Calculations on K2Ag2SeTe (P4mm) (+1% biaxial strain in the (001) plane) with PET-OMat-S (machine-learned potential) (remark: without LO-TO splitting) yield a highest zone-center phonon frequency of 126 cm-1. Calculations on cubic perovskite YAlO3 (at a pressure of 5 GPa) with HSE06@PBE yield a calculated smallest direct gap of 5.372 eV. Calculations on NbTiMoN3 (Amm2) (under biaxial strain of +0.8% in the (001) plane) with r²SCAN yield a longest distance from Nb to its first shell of neighbours of 2.210 Å and a strain normal to the (001) plane of -0.378 %. With PBEsol+U, we obtain for VCuBr2F (P2/m) (at a pressure of 10 GPa) a net magnetic moment of 0.60 μB/atom. With PET-OMat-S+D3(BJ) (machine-learned potential), we obtain for CdHgTe2 (P3m1) a bulk modulus of 40 GPa. With GW (G₀W₀@PBE), we obtain for cubic Rb2Te a calculated smallest direct gap of 3.646 eV. With r²SCAN, we obtain for CdSnGe2O7 (C2) a lattice constant a of 6.912 Å, a lattice constant b of 8.670 Å, a lattice constant c of 4.866 Å, a density of 5.688 g/cm³, a mean distance to the nearest neighbour of 1.817 Å and a β of the conventional cell of 102.1 °. With PBEsol, we obtain for TiVSiGe (Pm) ((010)-plane biaxial strain: +1.6%, cell clamped out of plane) a mean distance to the nearest neighbour of 2.526 Å, a shortest distance from Ge to its first shell of neighbours of 2.564 Å and a longest distance from Ge to its first shell of neighbours of 3.026 Å.